S transport along the Σ11 (113)/[1-10] symmetric tilt grain boundary in face-centred cubic Cu | RPBE (remark: the same calculation in r2SCAN missed its lab check) | segregation energy from its most stable site in bulk Cu (negative if bound): -0.30 eV